Computed values

crystalline CrIr on a-Al2O3 was studied in r²SCAN with HSE06 band edges (remark: a learned potential made the glass; doubtful), where its Schottky barrier to the valence band equals 3.731 eV.

the CoSn2(110) (I4/mcm)/HfZrO4(110) (P-1) [baddeleyite (110)] contact was studied in r²SCAN+rVV10 with HSE06 band edges (remark: this method failed a lab check: a barrier's change between two metals on one substrate), where its Schottky barrier to the conduction band equals 1.71 eV and its Schottky barrier to the valence band equals 3.66 eV.

Within r²SCAN+rVV10, Fm-3m Ni(100) on Cmc21 K2S3(010) (remark: this method failed a lab check: work of separation) is found to have an interfacial work of separation of 2.71 J/m^2.

Within r²SCAN+rVV10, Pm-3m NiAl(110) on P-3m1 CaMg2Sb2(0001) is found to have a closest atomic contact across the interface of 2.45 angstrom and an interface dipole Δ of 1.57 eV.